Calculated properties

DFT (r2SCAN) run on rhombohedral ScIn2Al2N5 (R3m, #160), R3m ordering, 40% unlike pairs finished: calculated band gap = 1.62 eV
hybrid DFT (HSE06) run on Pb4SnSe3Te2 (I4mm), -1% biaxial strain in the (001) plane finished: calculated band gap = 0.63 eV
DFT (LDA) run on cubic Pt7Al (Fm-3m, #225), fixed Hg7Al cell finished: calculated band gap = 0.00 eV
DFT (r2SCAN) run on orthorhombic Mg2Be2S3Te (Pmmm, #47) finished: calculated band gap = 0.00 eV
hybrid DFT (HSE06) run on MnCoB2 (Pmc21) finished: calculated band gap = 0.00 eV
rVV10 run on triclinic C14H12N2Se4 (P-1, #2) finished: calculated band gap = 0.00 eV
DFT (r2SCAN) run on tetragonal HfVSb (I4/mmm, #139), +1% biaxial strain parallel to (110) finished: calculated band gap = 0.00 eV
evGW0@PBEsol run on monoclinic CaZrSi2O7 (C2, #5) finished: calculated band gap = 7.75 eV
DFT (r2SCAN) run on monoclinic TaPt2S4Te2 (C2/m, #12), +3% biaxial strain parallel to (001) finished: calculated band gap = 0.00 eV
DFT (LDA) run on trigonal InScAl2N4 (P3m1, #156) finished: calculated band gap = 1.62 eV
hybrid DFT (HSE06) run on trigonal SnSi5Ge6 (P3m1, #156) finished: calculated band gap = 0.15 eV
PBEsol+DMFT run on rhombohedral Y2ScNi9 (R-3m, #166), at p = 1.5 GPa finished: calculated band gap = 0.00 eV